Computed values

With HSE06, we obtain for Ga replacing As near the interface between an Al₂O₃ overlayer and cation-terminated In₀.₅Ga₀.₅As(001) (5.0 Å into the In₀.₅Ga₀.₅As from interface 1, the upper cation-terminated (001) face of In₀.₅Ga₀.₅As against Al₂O₃, site bonded to 2 Ga + 2 In) (remark: one site in one model; one charge is only metastable; this method missed its lab check) an optical (vertical) defect level for charge -1 → -2, referenced to the valence band edge of In₀.₅Ga₀.₅As of 1.02 eV, an energy gained by relaxing the defect in charge state -2 from the geometry of charge state -1 of 0.26 eV, an optical (vertical) defect level for charge -2 → -1, referenced to the valence band edge of In₀.₅Ga₀.₅As of 0.51 eV, an energy gained by relaxing the defect in charge state -1 from the geometry of charge state -2 of 0.25 eV and a ΔQ between the relaxed geometries of charge states -1 and -2 of 4.3 amu^½ Å.